Simulation summary

1. interstitial O near the interface of SiO2 on 4H-SiC(11-20), 0.8 Å into the amorphous SiO2 from interface 1, bonded to 2 Si at charge 0, bonded to 2 Si at charge -2: HSE06 (remark: one site in one model; includes a wider rearrangement of the stack; the defect moves or rebonds away from this site; not converged with the cell's size; its depth differs with its charge; this method missed its lab check) defect level (0/-2) above E_V of 4H-SiC 2.16 eV, 0/-2 charge-transition level with respect to the 4H-SiC CBM, positive below it 0.98 eV, ε(0/-2) − E_VBM, a-SiO₂ 4.55 eV, trap depth below the conduction band of amorphous SiO₂, 0/-2 transition 2.93 eV
2. H at an interstitial site near the interface between (0001)-oriented 4H-SiC and its Al₂O₃ overlayer, depth 0.4 Å in the amorphous Al₂O₃ from interface 2 with the C-face (0001̄) 4H-SiC, bonds to 1 C when charged +1, to 1 C when charged -1: HISS (remark: one site in one model; a metastable level in HSE06; the H stays a proton, with its electrons on the stack's own atoms; the same calculation in HSE06 missed its lab check) defect level (+1/0) above E_V of 4H-SiC 2.80 eV